Calculated properties

Task: estimate the RPBE on rescaled r2SCAN geometries result for brittle cleavage along a (100) sheet of In solutes occupying Cu lattice sites in Cu (space group Fm-3m) (Γ_In = 3.92 nm⁻² (1 per 4 primitive 2D cells), cell charge q = 0, cleaved between atomic planes spaced by 1.79 Å) (remark: the same calculation in r2SCAN missed its lab check).
Answer: change in relaxed work of separation per In atom (bulk-to-surface segregation energy, negative if embrittling) -1.01 eV and relative change in relaxed cleavage energy compared with the pristine crystal -24.0 %